InLa2 (space group P63/mmc, hexagonal), ε_biax = +3% in the (0001) plane | MACE-MPA-0 (machine-learned potential) | volume per atom 33.9 Å³ per atom
Li2Ni3O8Re (space group R-3m, rhombohedral) | PBE+U | magnetic moment 0.36 Bohr magnetons per atom
SbSc5Se4Te5 (space group Cm, monoclinic) | MACE-MPA-0 (machine-learned potential) | G_VRH 11.05 GPa | aggregate Young's modulus Y (VRH) 27.14 GPa
BaNi2As2 (space group C2/m), +1.6% biaxial strain in the (001) plane | GGA-PBEsol | density of states within about 0.2 eV of the Fermi energy 0.714 states/eV per atom | strain energy per atom 4.140 meV/atom | mean in-plane stress (negative in compression) 2.095 GPa
CuF6MnNa2 (space group P4mm, tetragonal) | r²SCAN | maximum spin magnetic moment on a single atom 4.500 Bohr magnetons
BP, sheet | GGA-PBE | a-axis lattice constant 3.212 Å | avg. NN distance r_NN 1.855 Å | out-of-plane distance between the outermost atoms 0.000 Å
As2Ga3P (space group P3m1, trigonal), +1.5% [0001]/[1-100] shear strain | CHGNet 0.3.0 (machine-learned potential) | strain energy per atom 0.072 meV/atom | shearing stress 0.072 GPa
NbO8Sc2Ta (space group I-4, tetragonal) | PBE0 | theoretical band gap 5.76 eV
Cu3Ni (space group C2/m, monoclinic), ε_biax = +1.5% in the (001) plane | MACE-MPA-0 (machine-learned potential) | volume per atom 11.8 Å³ per atom
w-BN (space group P63mc), +0.8% biaxial strain in the (11-20) plane | GFN1-xTB (tight binding) | electron band mass 1.52 m₀
In2NPSr4 (space group Amm2, orthorhombic), uniaxial [100] strain of +1% | GGA-PBE | a-axis lattice constant 5.614 Å | unit cell dimension b 3.926 Å | unit-cell edge length c 22.25 Å | density ρ 4.233 g/cm^3 | avg. NN distance r_NN 2.866 Å | d_min(P–first shell) 2.906 Å
ordered Ta1.5Nb0.5O5 (space group Pm, monoclinic), at p = 10 GPa | HSE06@PBE | theoretical band gap 3.97 eV